First-principles data

Compound, Symmetry, Method, Remark, "μh,ab (300 K) [cm² V⁻¹ s⁻¹]", μh along c at 300 K [cm² V⁻¹ s⁻¹], "μp (∥ stress, 300 K) [cm² V⁻¹ s⁻¹]", Mean hole mobility transverse to the applied stress at 300 K [cm² V⁻¹ s⁻¹], measured
bct silicon, I4/mmm, PBEsol on HSE06 bands + SOC, doubtful, 946.6, 516.2, 516.2, 946.6, "Si (diamond structure, Fd-3m): hole mobility = 500 cm²/(V s) (293 K); Si (phase not stated): hole mobility = 480 cm²/(V s) (300 K, heavy-mass holes), hole mobility = 500 cm²/(V s) (p-type, doping below 1e15 cm-3, approximate)"
CdI2-type SiS2, P-3m1, PBEsol on HSE06 bands + SOC, -, 73.13, 5.278, 73.13, 39.20, -